Relaxed structures from a DFT study of CHCNH adsorbed on Al/Cu-terminated η2-CuAl(001) (axes b < c < a)

They can include metastable forms and reference structures, such as a clean host or a free molecule. Learned potentials proposed many of the starting structures, and made any amorphous part.

A slab (Al60C2Cu55H2N), relaxed in rev-vdW-DF2 with the first 80 atoms held:
120
Lattice="11.861 0 0 -5.7262 10.3872 0 0 0 27.5" pbc="T T F"
Al 3.222 1.439 6
Cu 5.719 1.651 6.026
Al -0.295 3.516 6
Cu 2.202 3.728 6.026
Al 8.048 5.594 6
Cu -1.315 5.806 6.026
Al 4.531 7.671 6
Cu 7.028 7.883 6.026
Al 1.013 9.749 6
Cu 3.511 9.961 6.026
Al 8.217 1.863 6.053
Al 4.699 3.94 6.053
Al 1.182 6.018 6.053
Al -2.335 8.095 6.053
Al 6.008 10.173 6.053
Cu 1.074 1.818 7.314
Cu 9.417 3.895 7.314
Cu 5.9 5.973 7.314
Cu 2.382 8.05 7.314
Cu -1.135 10.128 7.314
Cu 10.333 1.429 7.399
Cu 6.815 3.507 7.399
Cu 3.298 5.584 7.399
Cu -0.219 7.662 7.399
Cu -3.737 9.739 7.399
Al 5.745 1.694 8.638
Al 2.228 3.772 8.638
Al -1.29 5.849 8.638
Al 7.054 7.926 8.638
Al 3.536 10.004 8.638
Al 2.954 0.985 8.86
Al -0.563 3.063 8.86
Al 7.78 5.14 8.86
Al 4.263 7.217 8.86
Al 0.745 9.295 8.86
Al 0.163 0.276 9.083
Al 8.507 2.353 9.083
Al 4.989 4.431 9.083
Al 1.472 6.508 9.083
Al -2.046 8.586 9.083
Cu 7.436 0.541 10.321
Cu 3.919 2.618 10.321
Cu 0.401 4.696 10.321
Cu -3.116 6.773 10.321
Cu 5.227 8.851 10.321
Cu 4.834 0.152 10.406
Cu 1.317 2.229 10.406
Cu -2.201 4.307 10.406
Cu 6.143 6.384 10.406
Cu 2.625 8.462 10.406
Al 9.552 0.107 11.668
Cu 0.189 0.319 11.694
Al 2.686 0.531 11.72
Al 6.035 2.185 11.668
Cu 8.532 2.397 11.694
Al -0.832 2.608 11.72
Al 2.517 4.262 11.668
Cu 5.015 4.474 11.694
Al 7.512 4.686 11.72
Al -1 6.34 11.668
Cu 1.497 6.551 11.694
Al 3.995 6.763 11.72
Al -4.518 8.417 11.668
Cu -2.02 8.629 11.694
Al 0.477 8.841 11.72
Cu 7.404 0.486 12.982
Cu 3.886 2.564 12.982
Cu 0.369 4.641 12.982
Cu -3.148 6.718 12.982
Cu 5.195 8.796 12.982
Cu 4.802 0.097 13.067
Cu 1.284 2.175 13.067
Cu -2.233 4.252 13.067
Cu 6.111 6.33 13.067
Cu 2.593 8.407 13.067
Al 0.214 0.362 14.305
Al 8.557 2.44 14.305
Al 5.04 4.517 14.305
Al 1.523 6.595 14.305
Al -1.995 8.672 14.305
Al 5.781 1.765 14.525
Al -1.24 5.925 14.526
Al 7.091 7.993 14.527
Al 3.573 10.066 14.533
Al 2.257 3.81 14.58
Al 3.003 1.008 14.732
Al -0.567 3.116 14.736
Al 4.293 7.263 14.737
Al 0.768 9.339 14.743
Al 7.81 5.19 14.755
Cu 10.253 1.285 16.072
Cu 6.727 3.371 16.065
Cu 0.679 5.1 16.142
Cu 3.186 5.48 16.059
Cu -0.261 7.506 16.087
Cu -3.818 9.598 16.064
Cu 7.692 0.978 16.165
Cu 4.151 3.067 16.173
Cu -2.852 7.205 16.168
Cu 5.49 9.303 16.182
Al 0.612 1.026 17.121
Al 8.929 3.068 17.11
Al 5.391 5.151 17.104
Al -1.614 9.29 17.105
Cu 3.054 1.133 17.223
Cu -0.466 3.219 17.231
Cu 4.353 7.376 17.226
Cu 0.832 9.452 17.238
Al 5.509 1.319 17.295
Cu 7.867 5.294 17.258
Al -1.505 5.45 17.282
Al 6.823 7.54 17.296
Al 3.277 9.575 17.279
Al 1.852 7.16 17.422
Al 2.036 3.417 17.549
N 1.467 6.429 19.241
C 2.516 4.146 19.428
C 1.982 5.302 19.528
H 0.561 6.647 19.673
H 3.259 3.67 20.062

A slab (Al60C2Cu55H2N), relaxed in rev-vdW-DF2 with the first 80 atoms held:
120
Lattice="11.861 0 0 -5.7262 10.3872 0 0 0 27.5" pbc="T T F"
Al 3.222 1.439 6
Cu 5.719 1.651 6.026
Al -0.295 3.516 6
Cu 2.202 3.728 6.026
Al 8.048 5.594 6
Cu -1.315 5.806 6.026
Al 4.531 7.671 6
Cu 7.028 7.883 6.026
Al 1.013 9.749 6
Cu 3.511 9.961 6.026
Al 8.217 1.863 6.053
Al 4.699 3.94 6.053
Al 1.182 6.018 6.053
Al -2.335 8.095 6.053
Al 6.008 10.173 6.053
Cu 1.074 1.818 7.314
Cu 9.417 3.895 7.314
Cu 5.9 5.973 7.314
Cu 2.382 8.05 7.314
Cu -1.135 10.128 7.314
Cu 10.333 1.429 7.399
Cu 6.815 3.507 7.399
Cu 3.298 5.584 7.399
Cu -0.219 7.662 7.399
Cu -3.737 9.739 7.399
Al 5.745 1.694 8.638
Al 2.228 3.772 8.638
Al -1.29 5.849 8.638
Al 7.054 7.926 8.638
Al 3.536 10.004 8.638
Al 2.954 0.985 8.86
Al -0.563 3.063 8.86
Al 7.78 5.14 8.86
Al 4.263 7.217 8.86
Al 0.745 9.295 8.86
Al 0.163 0.276 9.083
Al 8.507 2.353 9.083
Al 4.989 4.431 9.083
Al 1.472 6.508 9.083
Al -2.046 8.586 9.083
Cu 7.436 0.541 10.321
Cu 3.919 2.618 10.321
Cu 0.401 4.696 10.321
Cu -3.116 6.773 10.321
Cu 5.227 8.851 10.321
Cu 4.834 0.152 10.406
Cu 1.317 2.229 10.406
Cu -2.201 4.307 10.406
Cu 6.143 6.384 10.406
Cu 2.625 8.462 10.406
Al 9.552 0.107 11.668
Cu 0.189 0.319 11.694
Al 2.686 0.531 11.72
Al 6.035 2.185 11.668
Cu 8.532 2.397 11.694
Al -0.832 2.608 11.72
Al 2.517 4.262 11.668
Cu 5.015 4.474 11.694
Al 7.512 4.686 11.72
Al -1 6.34 11.668
Cu 1.497 6.551 11.694
Al 3.995 6.763 11.72
Al -4.518 8.417 11.668
Cu -2.02 8.629 11.694
Al 0.477 8.841 11.72
Cu 7.404 0.486 12.982
Cu 3.886 2.564 12.982
Cu 0.369 4.641 12.982
Cu -3.148 6.718 12.982
Cu 5.195 8.796 12.982
Cu 4.802 0.097 13.067
Cu 1.284 2.175 13.067
Cu -2.233 4.252 13.067
Cu 6.111 6.33 13.067
Cu 2.593 8.407 13.067
Al 0.214 0.362 14.305
Al 8.557 2.44 14.305
Al 5.04 4.517 14.305
Al 1.523 6.595 14.305
Al -1.995 8.672 14.305
Al 5.785 1.761 14.54
Al 2.269 3.848 14.513
Al 3.578 10.085 14.515
Al -1.254 5.853 14.595
Al 7.055 7.946 14.59
Al 2.981 1.034 14.746
Al -0.501 3.078 14.744
Al 7.789 5.172 14.749
Al 4.238 7.278 14.737
Al 0.783 9.355 14.737
Cu -2.865 7.144 15.999
Cu -0.299 7.548 15.97
Cu -3.796 9.584 16.023
Cu 10.239 1.295 16.071
Cu 6.736 3.366 16.097
Cu 3.215 5.433 16.056
Cu 7.679 0.973 16.193
Cu 4.181 3.035 16.183
Cu 0.646 5.125 16.195
Cu 5.466 9.292 16.163
Al 0.584 0.931 17.126
Al 8.946 3.092 17.146
Al 5.434 5.196 17.093
Al 1.87 7.208 17.1
Cu 4.346 7.37 17.245
Cu 0.786 9.411 17.244
Cu 3.034 1.083 17.255
Al 5.462 1.215 17.278
Cu -0.445 3.171 17.255
Al 2.003 3.358 17.283
Cu 7.915 5.317 17.253
Al 3.281 9.597 17.291
Al 6.786 7.712 17.508
Al -1.754 9.103 17.476
Al -1.407 5.413 17.608
C -3.661 7.032 18.669
C -2.313 7.501 18.655
N -1.341 6.628 19.074
H -0.425 7.082 19.188
H 7.997 6.299 19.475

A slab (Al60C2Cu55H2N), relaxed in rev-vdW-DF2 with the first 80 atoms held:
120
Lattice="11.861 0 0 -5.7262 10.3872 0 0 0 27.5" pbc="T T F"
Al 3.222 1.439 6
Cu 5.719 1.651 6.026
Al -0.295 3.516 6
Cu 2.202 3.728 6.026
Al 8.048 5.594 6
Cu -1.315 5.806 6.026
Al 4.531 7.671 6
Cu 7.028 7.883 6.026
Al 1.013 9.749 6
Cu 3.511 9.961 6.026
Al 8.217 1.863 6.053
Al 4.699 3.94 6.053
Al 1.182 6.018 6.053
Al -2.335 8.095 6.053
Al 6.008 10.173 6.053
Cu 1.074 1.818 7.314
Cu 9.417 3.895 7.314
Cu 5.9 5.973 7.314
Cu 2.382 8.05 7.314
Cu -1.135 10.128 7.314
Cu 10.333 1.429 7.399
Cu 6.815 3.507 7.399
Cu 3.298 5.584 7.399
Cu -0.219 7.662 7.399
Cu -3.737 9.739 7.399
Al 5.745 1.694 8.638
Al 2.228 3.772 8.638
Al -1.29 5.849 8.638
Al 7.054 7.926 8.638
Al 3.536 10.004 8.638
Al 2.954 0.985 8.86
Al -0.563 3.063 8.86
Al 7.78 5.14 8.86
Al 4.263 7.217 8.86
Al 0.745 9.295 8.86
Al 0.163 0.276 9.083
Al 8.507 2.353 9.083
Al 4.989 4.431 9.083
Al 1.472 6.508 9.083
Al -2.046 8.586 9.083
Cu 7.436 0.541 10.321
Cu 3.919 2.618 10.321
Cu 0.401 4.696 10.321
Cu -3.116 6.773 10.321
Cu 5.227 8.851 10.321
Cu 4.834 0.152 10.406
Cu 1.317 2.229 10.406
Cu -2.201 4.307 10.406
Cu 6.143 6.384 10.406
Cu 2.625 8.462 10.406
Al 9.552 0.107 11.668
Cu 0.189 0.319 11.694
Al 2.686 0.531 11.72
Al 6.035 2.185 11.668
Cu 8.532 2.397 11.694
Al -0.832 2.608 11.72
Al 2.517 4.262 11.668
Cu 5.015 4.474 11.694
Al 7.512 4.686 11.72
Al -1 6.34 11.668
Cu 1.497 6.551 11.694
Al 3.995 6.763 11.72
Al -4.518 8.417 11.668
Cu -2.02 8.629 11.694
Al 0.477 8.841 11.72
Cu 7.404 0.486 12.982
Cu 3.886 2.564 12.982
Cu 0.369 4.641 12.982
Cu -3.148 6.718 12.982
Cu 5.195 8.796 12.982
Cu 4.802 0.097 13.067
Cu 1.284 2.175 13.067
Cu -2.233 4.252 13.067
Cu 6.111 6.33 13.067
Cu 2.593 8.407 13.067
Al 0.214 0.362 14.305
Al 8.557 2.44 14.305
Al 5.04 4.517 14.305
Al 1.523 6.595 14.305
Al -1.995 8.672 14.305
Al 5.787 1.774 14.511
Al 2.294 3.842 14.502
Al 7.078 7.998 14.52
Al 3.581 10.073 14.522
Al -1.297 5.849 14.59
Al 2.984 1.028 14.74
Al -0.511 3.058 14.728
Al 7.761 5.192 14.738
Al 4.273 7.262 14.744
Al 0.774 9.364 14.759
Cu -0.27 7.521 15.948
Cu 0.637 5.079 16.016
Cu 10.231 1.29 16.078
Cu 6.743 3.354 16.072
Cu 3.195 5.45 16.086
Cu -2.873 7.177 16.076
Cu -3.828 9.593 16.065
Cu 7.678 0.954 16.202
Cu 4.171 3.044 16.154
Cu 5.47 9.28 16.177
Al 0.568 0.992 17.113
Al 8.948 3.104 17.14
Al 5.414 5.124 17.114
Cu 3.028 1.118 17.245
Al 5.454 1.223 17.235
Cu -0.482 3.248 17.232
Cu 7.892 5.302 17.245
Cu 4.381 7.342 17.25
Al 1.981 3.383 17.261
Al 6.858 7.543 17.3
Cu 0.807 9.374 17.263
Al 3.258 9.535 17.273
Al -1.831 9.171 17.436
Al -1.464 5.583 17.521
Al 1.913 7.069 17.507
C -0.306 6.876 18.631
C -0.58 8.277 18.642
N 0.933 6.468 19.047
H 0.988 5.447 19.172
H -0.03 8.819 19.439

A slab (Al60C2Cu55H2N), relaxed in rev-vdW-DF2 with the first 80 atoms held:
120
Lattice="11.861 0 0 -5.7262 10.3872 0 0 0 27.5" pbc="T T F"
Al 3.222 1.439 6
Cu 5.719 1.651 6.026
Al -0.295 3.516 6
Cu 2.202 3.728 6.026
Al 8.048 5.594 6
Cu -1.315 5.806 6.026
Al 4.531 7.671 6
Cu 7.028 7.883 6.026
Al 1.013 9.749 6
Cu 3.511 9.961 6.026
Al 8.217 1.863 6.053
Al 4.699 3.94 6.053
Al 1.182 6.018 6.053
Al -2.335 8.095 6.053
Al 6.008 10.173 6.053
Cu 1.074 1.818 7.314
Cu 9.417 3.895 7.314
Cu 5.9 5.973 7.314
Cu 2.382 8.05 7.314
Cu -1.135 10.128 7.314
Cu 10.333 1.429 7.399
Cu 6.815 3.507 7.399
Cu 3.298 5.584 7.399
Cu -0.219 7.662 7.399
Cu -3.737 9.739 7.399
Al 5.745 1.694 8.638
Al 2.228 3.772 8.638
Al -1.29 5.849 8.638
Al 7.054 7.926 8.638
Al 3.536 10.004 8.638
Al 2.954 0.985 8.86
Al -0.563 3.063 8.86
Al 7.78 5.14 8.86
Al 4.263 7.217 8.86
Al 0.745 9.295 8.86
Al 0.163 0.276 9.083
Al 8.507 2.353 9.083
Al 4.989 4.431 9.083
Al 1.472 6.508 9.083
Al -2.046 8.586 9.083
Cu 7.436 0.541 10.321
Cu 3.919 2.618 10.321
Cu 0.401 4.696 10.321
Cu -3.116 6.773 10.321
Cu 5.227 8.851 10.321
Cu 4.834 0.152 10.406
Cu 1.317 2.229 10.406
Cu -2.201 4.307 10.406
Cu 6.143 6.384 10.406
Cu 2.625 8.462 10.406
Al 9.552 0.107 11.668
Cu 0.189 0.319 11.694
Al 2.686 0.531 11.72
Al 6.035 2.185 11.668
Cu 8.532 2.397 11.694
Al -0.832 2.608 11.72
Al 2.517 4.262 11.668
Cu 5.015 4.474 11.694
Al 7.512 4.686 11.72
Al -1 6.34 11.668
Cu 1.497 6.551 11.694
Al 3.995 6.763 11.72
Al -4.518 8.417 11.668
Cu -2.02 8.629 11.694
Al 0.477 8.841 11.72
Cu 7.404 0.486 12.982
Cu 3.886 2.564 12.982
Cu 0.369 4.641 12.982
Cu -3.148 6.718 12.982
Cu 5.195 8.796 12.982
Cu 4.802 0.097 13.067
Cu 1.284 2.175 13.067
Cu -2.233 4.252 13.067
Cu 6.111 6.33 13.067
Cu 2.593 8.407 13.067
Al 0.214 0.362 14.305
Al 8.557 2.44 14.305
Al 5.04 4.517 14.305
Al 1.523 6.595 14.305
Al -1.995 8.672 14.305
Al 2.282 3.842 14.54
Al -1.253 5.911 14.532
Al 7.088 8.007 14.536
Al 5.752 1.755 14.56
Al 3.57 10.017 14.593
Al -0.525 3.12 14.745
Al 0.743 9.304 14.66
Al 2.963 1.055 14.764
Al 7.809 5.191 14.759
Al 4.324 7.257 14.769
Cu 7.679 0.954 16.048
Cu 10.266 1.307 16.027
Cu 6.741 3.366 16.085
Cu 3.221 5.466 16.084
Cu -0.304 7.513 16.054
Cu -3.808 9.611 16.076
Cu 4.22 3.069 16.239
Cu 0.676 5.145 16.186
Cu -2.857 7.223 16.185
Cu 5.465 9.341 16.254
Al 0.616 1.019 17.106
Al 8.935 3.05 17.119
Al 5.418 5.185 17.12
Al 1.922 7.289 17.115
Al -1.583 9.35 17.097
Cu 0.844 9.448 17.091
Cu 3.103 1.158 17.275
Cu -0.459 3.226 17.252
Al 2.022 3.394 17.32
Cu 7.878 5.301 17.267
Al -1.515 5.462 17.302
Cu 4.343 7.441 17.287
Al 6.824 7.564 17.314
Al 5.641 1.386 17.495
Al 3.305 9.792 17.588
C 8.889 0.698 19.264
N 6.435 1.3 19.367
C 7.679 1.055 19.52
H 9.792 1.144 19.679
H 5.813 0.898 20.079
